{"formula": "α-cristobalite SiO2(101) surface with 4.9 single silanol groups per nm²", "case": "band of the O-H stretch of weakly hydrogen-bonded OH bonded to Si (the lower in wavenumber of 2 such; 3 modes per cell) at the reacting site before the step O-SiMe3* + WF6 → O-WF5* + SiMe3F (earlier: SiMe3(NMe2) binds at O-H and loses NMe2 as HNMe2), 1.6 nm² cell", "xc": "rev-vdW-DF2", "remark": "not checked against measurements", "IR band intensity per simulation cell (electric field along the surface normal) [km/mol]": 44}
{"formula": "Si(001)-(2×1):Cl surface (termination intact outside the sites involved)", "case": "band of the bend of SiH bonded to two Cl and Si (the lower in wavenumber of 2 such; one mode per cell) at the reacting site after the step SiHCl3(g) → SiHCl2* + Cl* (at the two atoms of one dimer (bare Si and bare Si)), 2.4 nm² cell", "xc": "rev-vdW-DF2", "remark": "not checked against measurements; the product may have lower forms", "IR band intensity per simulation cell (electric field along the surface normal) [km/mol]": 47}